Computed values

According to r2SCAN meta-GGA, an O atom (bonded to 2 In, 1 Ga and 1 Zn; 3.17 Å from the defect) (the lower in shift of 2 such) at an O vacancy (charge +2; the missing O was bonded to 2 Ga and 1 Zn; nearest metals Zn at 2.3 Å, Ga at 2.5 Å, Ga at 2.7 Å, In at 3.3 Å and Ga at 3.8 Å) in amorphous InGaZnO4 of low density (5.24 g/cm³) (remark: not checked against measurements; a learned potential made the glass; includes a lasting rearrangement of the glass; without the cell's charged background, about 0.2 eV higher per unit of positive charge; with the core hole its sign may differ) has an initial-state O 1s binding-energy shift (relative to its element's mean in the defect-free film) of 0.23 eV and an initial-state O 1s binding-energy shift (relative to the same atom without the defect) of 0.22 eV.